## L12 Fe$_3$Pd, (111)-oriented surface, 6.5 Å film
PBE results
electronic density of states near the Fermi level (within about 0.2 eV): 1.311 states/eV per atom
electron spin polarization in an energy window around E$_F$: -77.49 %
largest local magnetic moment (spin contribution): 2.955 μB

## intermetallic AuSn, (10$\bar{1}$0)-oriented film, about 12 Å thick, with Cd for the outermost Sn
PBE results
remark: doubtful
electronic density of states near the Fermi level (within about 0.2 eV): 0.402 states/eV per atom

## intermetallic RuNiAl$_2$ (P4/mmm, No. 123)
PBE results
electronic density of states near the Fermi level (within about 0.2 eV): 0.359 states/eV per atom
average v$_F$: 5.221 10⁵ m/s

## GaAl (Cm)
PBE results
electronic density of states near the Fermi level (within about 0.2 eV): 0.389 states/eV per atom

## C38-type MnAlGe, (100)-oriented surface, 5.8 Å film
optB86b-vdW results
electronic density of states near the Fermi level (within about 0.2 eV): 0.764 states/eV per atom
electron spin polarization in an energy window around E$_F$: -22.73 %
largest local magnetic moment (spin contribution): 2.347 μB

## Sn$_4$C$_3$Ge (R3m, No. 160), (11$\bar{2}$0)-oriented surface, 9.4 Å film
PBE results
remark: doubtful
electronic density of states near the Fermi level (within about 0.2 eV): 0.176 states/eV per atom

## RhGe, (001) film, about 10 Å thick, with Si for the outermost Ge
WC results
electronic density of states near the Fermi level (within about 0.2 eV): 0.537 states/eV per atom

## Hf$_2$ZrSe$_5$Te (Cm, No. 8), nanosheet, 2 layers
LDA results
remark: doubtful
electronic density of states near the Fermi level (within about 0.2 eV): 0.110 states/eV per atom